Within PET-MAD-S 1.6 (machine-learned potential), GaAlO3 (Cm) (-1.6% biaxial strain in the (001) plane) is found to have an E(ε) − E(0) of 6.127 meV per atom and a ⟨σ_∥⟩ (tension positive) of -6.233 GPa.

Sr₂CaTi₃O₉ (Cmmm) (ε = +2% along [010], all other strain components zero) was studied in rigid-ion Morse (force field), where its E(ε) − E(0) equals 4.478 meV per atom and its uniaxial stress (tension positive) equals 5.941 GPa.

Within PBEsol, matlockite (PbFCl) (P4/nmm) (under biaxial strain of -2.25% in the (001) plane, other dimensions fixed) is found to have an E(ε) − E(0) of 9.908 meV per atom and a ⟨σ_∥⟩ (tension positive) of -3.436 GPa.

Within PET-OMat-S (machine-learned potential), Cd6S3SeTe2 (P3m1) (+3% biaxial strain in the (11-20) plane, other dimensions held) is found to have an E(ε) − E(0) of 15.66 meV per atom and a ⟨σ_∥⟩ (tension positive) of 2.619 GPa.

ZrSnS₂Se₂ (C2) (+3% uniaxial deformation along [010]) was studied in PBEsol (remark: doubtful: it relaxed to a cell whose proportions differ from the given one's by over 8%), where its E(ε) − E(0) equals 0.883 meV per atom and its uniaxial stress (tension positive) equals 0.345 GPa.

α-quartz SiO₂ (P3₂21) (ε = +2% along [112̄0], all other strain components zero) was studied in PBEsol, where its E(ε) − E(0) equals 0.843 meV per atom and its uniaxial stress (tension positive) equals 1.478 GPa.

Within PET-MAD-S 1.6 (machine-learned potential), HfCd₂ (P6₃/mmc) (+2% isotropic strain within the (0001) plane) is found to have an E(ε) − E(0) of 10.18 meV per atom and a ⟨σ_∥⟩ (tension positive) of 3.845 GPa.

Nb₂CN (C2/m) (+1.5% uniaxial deformation along [100]) was studied in PET-MAD-S 1.6 (machine-learned potential), where its E(ε) − E(0) equals 2.945 meV per atom and its uniaxial stress (tension positive) equals 5.511 GPa.